Calculated properties

Crystal	Case	Method	Result
gaseous FeBr(CO)4	name: bromotetracarbonyliron	ωB97X-D3(BJ)	distance between the iron and bromine atoms 2.377 angstrom; minimum Fe–C distance between central atom and ligand 1.822 angstrom; maximum Fe–C distance (central atom to ligand) 1.881 angstrom; minimum Br-Fe-C angle 85 degrees; largest angle subtended at Fe by Br and C 148 degrees; smallest C–Fe–C bond angle 93 degrees
gaseous FeBr(CO)3⁺	quintet, cation of: bromotricarbonyliron	ωB97X-D3(BJ)	distance between the iron and bromine atoms 2.245 angstrom; Fe–C interatomic distance (central atom to ligand) 2.160 angstrom; minimum Br-Fe-C angle 102 degrees; largest angle subtended at Fe by Br and C 111 degrees; smallest C–Fe–C bond angle 101 degrees; maximum bond angle θ(C-Fe-C) 126 degrees
gaseous FeBr(CO)	name: bromo(carbonyl)iron	ωB97X-D3(BJ)	distance between the iron and bromine atoms 2.309 angstrom; distance between the iron and carbon atoms 1.837 angstrom; Br–Fe–C interatomic angle 180 degrees